As dangling bond (backed by two Ga and one As) with O in place of the As near the interface of Al2O3 on As-terminated GaAs(001), 1.2 Å deep in GaAs, measured from interface 2, its As-terminated (001) bottom face adjoining Al<sub>2</sub>O<sub>3</sub>; TASK (remark: one site in one model; shallow levels aren't counted); stable defect charge at E<sub>F</sub> − E<sub>V</sub> = 0, with E<sub>V</sub> that of GaAs -1 e; thermodynamically stable charge state at E<sub>F</sub> = E<sub>CBM</sub> in GaAs -2 e